the bond-breaking step that turns adsorbed NiCl2 into adsorbed NiCl plus chlorine adatom on Al/Ni-terminated NiAl(110) was studied in optB88-vdW//rev-vdW-DF2 (remark: the same calculation in rev-vdW-DF2 missed its lab check), where its activation barrier from the adsorbed reactant equals 0.23 eV and its energy of the transition state relative to the gas-phase reactant equals -2.86 eV.
Within rev-vdW-DF2, the dissociation of SiCl3OC(CH3)(CHC(CH3)(O))* into acac* and SiCl3* on Si-terminated CoSi2(111) (acac: acetylacetonate) (remark: this method missed its lab check; a lower, chelated state may have been missed; DFT didn't follow the whole path) is found to have an activation barrier from the adsorbed reactant of 1.41 eV.
the reaction Hf(CH3NCH2)(N(CH3)2)* → Hf(N(CH3)2)* + CH3NCH2* on Hf/N-terminated HfN(100) was studied in rev-vdW-DF2 (remark: this method missed its lab check; the program warned about an electronic state; the saddle has no imaginary mode on a rigid slab), where its activation barrier from the adsorbed reactant equals 1.74 eV.
CH2CC(a) → CHCC(a) + H(a) on the Si-terminated (112) face of the tetragonal polymorph of MoSi2 was studied in RPBE//rev-vdW-DF2, where its activation barrier from the adsorbed reactant equals 1.00 eV.
Within rev-vdW-DF2, the reaction Mo(CH2CHCH2)Cp(CO)2* → MoCp(CO)2* + CH2CHCH2* on Mo(110) precovered with 11.4 H per nm² (1.75 nm² cell) (remark: this method missed its lab check on clean surfaces' barriers; an adsorbed state may be short-lived; the path may rise further; only an estimate, as no saddle converged) is found to have an activation barrier from the adsorbed reactant of 0.24 eV.
Within optB88-vdW//rev-vdW-DF2, the reaction TiI2* → TiI* + I* on Si-terminated C49-TiSi2(021) (axes a < c < b) (remark: the same calculation in rev-vdW-DF2 missed its lab check) is found to have an activation barrier from the adsorbed reactant of 0.41 eV.
the elementary step SiHI2* → SiI2* + H* on the Si-terminated (011) surface of MnP-type RhSi (axes b < a < c) was studied in optB88-vdW//rev-vdW-DF2 (remark: the same calculation in rev-vdW-DF2 missed its lab check), where its activation barrier from the adsorbed reactant equals 0.36 eV.
the elementary step cyclo[CCCH2CH2CHCHCH2CH]* → cyclo[CCCH2CHCHCHCH2CH]* + H* on the Rh(211) surface was studied in RPBE//rev-vdW-DF2, where its activation barrier from the adsorbed reactant equals 0.76 eV.
Within optB88-vdW//rev-vdW-DF2, the reaction Al(N(CH3)2)2* → Al(N(CH3)2)* + N(CH3)2* on Al-terminated Al3Ti(110) (remark: the same calculation in rev-vdW-DF2 missed its lab check) is found to have an activation barrier from the adsorbed reactant of 1.17 eV.
Within RPBE//rev-vdW-DF2, the decomposition of surface-bound CCH2CH2CCCHCHC to surface-bound CCHCH2CCCHCHC and hydrogen adatom on Ru(0001) is found to have an activation barrier from the adsorbed reactant of 0.67 eV.
the reaction Ti(NH)Cl* → Ti(NH)* + Cl* on N/Ti-terminated TiN(100) was studied in rev-vdW-DF2 (remark: this method missed its lab check), where its activation barrier from the adsorbed reactant equals 1.47 eV.
Within optB88-vdW//rev-vdW-DF2, the reaction AlCpCl2* → AlCpCl* + Cl* on Al-terminated Al3Ta(110) (remark: the same calculation in rev-vdW-DF2 missed its lab check; the top lies below the separated reactants or products) is found to have an activation barrier from the adsorbed reactant of 0.45 eV and an energy of the transition state relative to the gas-phase reactant of -2.00 eV.
Within optB88-vdW//rev-vdW-DF2, the Al–I scission reaction Al(C5H7O2)I2* → Al(C5H7O2)I* + I* (C5H7O2 = acac) on Al/Co-terminated CoAl(110) (acac: acetylacetonate) (remark: the same calculation in rev-vdW-DF2 missed its lab check; an adsorbate has partly split; the barrier may be far too high, as the path may not begin at the reactant's lowest pose) is found to have an activation barrier from the adsorbed reactant of 1.03 eV.
the reaction MoH2(Cp)* → MoH(Cp)* + H* on Mo/N-terminated β-Mo2N(001) was studied in optB88-vdW//rev-vdW-DF2 (remark: the same calculation in rev-vdW-DF2 missed its lab check), where its activation barrier from the adsorbed reactant equals 0.38 eV.
Within r2SCAN+rVV10//rev-vdW-DF2, the reaction Al(N(CH3)2)(Me-amd)* → Al(Me-amd)* + N(CH3)2* on Al/Ir-terminated IrAl(110) (Me-amd: N,N'-dimethylacetamidinate) (remark: the same calculation in rev-vdW-DF2 missed its lab check) is found to have an activation barrier from the adsorbed reactant of 1.08 eV.
the reaction Al(CH3CH(CH2)CH3)(N(CH3)2)* → Al(CH3CH(CH2)CH3)* + N(CH3)2* on Al/Sc-terminated Al3Sc(111) was studied in rev-vdW-DF2 (remark: this method missed its lab check), where its activation barrier from the adsorbed reactant equals 0.73 eV.